DFT results

Within r²SCAN+U, K5NaNi4O8 (potassium sodium nickel oxide) [Amm2] is found to have a calculated energy band gap of 0.8 eV.
Within DFT-r2SCAN, Cs2CeO3 (cesium cerium oxide) [Cmc21] is found to have a crystallographic density Dx of 5.22 g/cm3, a formation energy ΔEcp relative to the most competing phases of -37 meV atom⁻¹ and an E_coh of 4.83 eV per atom.
Within Boltzmann equation in r²SCAN, MgAl2O4 spinel [Fd-3m] (temperature: 300) is found to have a κl,avg (300 K, phonon BTE, r2SCAN) of 35.80 W/(m K), a r2SCAN phonon thermal conductivity κph in the direction of poorest heat conduction at 300 K of 35.8 W/(m K), a lattice thermal conductivity anisotropy ratio κ_max/κ_min at 300 K (BTE, r2SCAN) of 1.00, a r2SCAN BTE mode-averaged phonon linewidth normalized by frequency at 300 K of 0.77 % and a ratio of coherence conductivity κc to total lattice thermal conductivity κL at 300 K (BTE with the r2SCAN functional) of 3.38 %. In the lab, it shows a thermal conductivity of 0.15 W/(cm K) (spinel, single crystal, 298 K).
BaPdF4 (barium palladium fluoride) [P42/mmc] was studied in r²SCAN+rVV10, where its V/N equals 20 A^3/atom.